Calculated properties

Within r2SCAN+rVV10, the (010) surface plane of TiSi (titanium monosilicide) [Cmmm] (thickness t = 4.1 Å) (remark: doubtful: it includes the strain energy of another functional's geometry) is found to have an E_surf of 1.26 J/m2.
ordered Mg₀.₅CdZn₀.₅CoO₃ [Cm] was studied in PBE, where its mean interatomic distance between zinc and its 4 nearest neighbouring atoms equals 2.023 Å and its mean interatomic distance between cobalt and its 4 nearest neighbouring atoms equals 1.979 Å.
Within r²SCAN, ordered InAs₀.₄Sb₀.₆(11-20) surface [R3m] (thickness t = 9.0 Å) is found to have a CBM depth below vacuum of 3.87 eV.
Within PBE, PbSnSeTe [R3m] is found to have an a-axis lattice constant of 4.463 Å, a c-axis length of 21.96 Å, a calculated density of 7.003 g/cm3, a mean NN distance of 3.095 Å and a shortest nearest-neighbor distance of 3.058 Å.